Simulation summary

PBE predicts that Ca1 Pt3 in Pm-3m has a density of 15.07 g/cm3, an energy relative to competing phases of 183 meV per atom, an atomisation energy per atom of 5.20 eV/atom and an electronic density of states at the Fermi level N(EF) of 1.10 per eV per atom. r²SCAN gives B1 Ga3 O6 in Pna21 a density of 5.50 g/cm3, an energy relative to competing phases of 93 meV per atom and an atomisation energy per atom of 5.30 eV/atom. r²SCAN predicts that In2 K1 in P6/mmm has a density of 4.67 g/cm3, an atomisation energy per atom of 2.09 eV/atom and an electronic density of states at the Fermi level N(EF) of 0.349 per eV per atom. r²SCAN gives Ga1 Pd2 Y1 in Fm-3m a density of 8.66 g/cm3, an atomisation energy per atom of 4.60 eV/atom and an electronic density of states at the Fermi level N(EF) of 0.478 per eV per atom. r²SCAN+rVV10 gives YBi2Te in P4/nmm a density of 8.45 g/cm3, an energy relative to competing phases of 133 meV per atom, an atomisation energy per atom of 3.75 eV/atom and an electronic density of states at the Fermi level N(EF) of 0.66 per eV per atom. r²SCAN+D4 gives Bi1 Br1 Cl2 in Cmcm a density of 4.75 g/cm3 and an energy relative to competing phases of 71 meV per atom. r²SCAN predicts that K2 O4 Sc1 Y1 in C2/m has a density of 3.86 g/cm3, an energy relative to competing phases of 20 meV per atom and an atomisation energy per atom of 5.65 eV/atom. r²SCAN predicts that C3 Mg1 N6 Zr1 in P6322 has a density of 2.60 g/cm3 and an atomisation energy per atom of 5.98 eV/atom. r²SCAN gives Ru1 Sb1 Ta1 in F-43m a density of 11.52 g/cm3, an energy relative to competing phases of -130 meV per atom and an atomisation energy per atom of 6.03 eV/atom. r²SCAN gives Ag2 Sc2 Tc1 in P4/mmm a density of 7.45 g/cm3, an energy relative to competing phases of 99 meV per atom, an atomisation energy per atom of 4.21 eV/atom and an electronic density of states at the Fermi level N(EF) of 0.72 per eV per atom. r²SCAN+D4 predicts that BiGeSBr3 in P3m1 has a density of 5.11 g/cm3 and an energy relative to competing phases of 75 meV per atom. r²SCAN predicts that NaPd7H2 in Fm-3m has a density of 10.09 g/cm3, an energy relative to competing phases of 22 meV per atom, an atomisation energy per atom of 3.54 eV/atom and an electronic density of states at the Fermi level N(EF) of 1.02 per eV per atom. r²SCAN gives Pa1 Pt4 Th2 in P-1 a density of 15.84 g/cm3, an energy relative to competing phases of 37 meV per atom, an atomisation energy per atom of 7.06 eV/atom and an electronic density of states at the Fermi level N(EF) of 0.77 per eV per atom. r²SCAN predicts that La1 S3 Sc1 in Pnma has a density of 4.07 g/cm3, an energy relative to competing phases of -25 meV per atom and an atomisation energy per atom of 5.76 eV/atom. r²SCAN+rVV10 predicts that Be1 Cl1 I1 in I41/acd has a density of 3.53 g/cm3, an energy relative to competing phases of 11 meV per atom and an atomisation energy per atom of 3.39 eV/atom. r²SCAN+rVV10 gives B2 F2 O3 Sn1 in P3 a density of 4.63 g/cm3 and an atomisation energy per atom of 5.77 eV/atom.